ScAlTa2O8 (space group P2) / MACE-MPA-0 (machine-learned potential) / volume: 11 Å³ per atom
Hf2NbGe2 (space group P4/mbm) / TPSS / volume: 18 Å³ per atom
VSnS3Se (space group Ima2), (001)-plane biaxial strain: -2% / DFT-PBEsol / volume: 21 Å³ per atom
PdRu5Ge3 (space group Amm2) / DFT (LDA) / volume: 14 Å³ per atom